At the r2SCAN+rVV10 level, Np3LiCs3S8 (R-3m, rhombohedral) shows a hole mass (in the ab plane) of 6.7 m_e and a hole mass (along c) of 26 m_e.

At the r2SCAN meta-GGA level, TaRhO4 (I41md, tetragonal) shows a hole mass (in the ab plane) of 1.7 m_e and a hole mass (along c) of 1.5 m_e.

According to r2SCAN+rVV10, C17H16OS (P-1, triclinic) has a hole mass (along a) of 3.9 m_e.

According to r2SCAN+rVV10, YHo3Na4Se8 (R-3m, rhombohedral) has a hole mass (in the ab plane) of 0.54 m_e and a hole mass (along c) of 2.9 m_e.

At the r2SCAN+rVV10 level, RbTl4I5 (Immm) shows a hole mass (along b) of 0.41 m_e, a hole mass (along a) of 0.66 m_e and a hole mass (along c) of 3.8 m_e.

At the r2SCAN meta-GGA level, TaURbO6 (Imma, orthorhombic) shows a hole mass (along c) of 2.1 m_e, a hole mass (along b) of 2.4 m_e and a hole mass (along a) of 3.8 m_e.

According to r2SCAN meta-GGA, PaBeKS4 (P21/m, monoclinic) has a hole mass (along b) of 0.23 m_e, a hole mass (along a) of 1.1 m_e and a hole mass (normal to the ab plane) of 9.7 m_e.

According to r2SCAN meta-GGA, V2TiNa2Se6 (P-1, triclinic) has a hole mass (at 9° from [10−1]) of 0.95 m_e, a hole mass (at 22° from the normal to the bc plane) of 1.4 m_e and a hole mass (at 3° from the normal to the ac plane) of 13 m_e.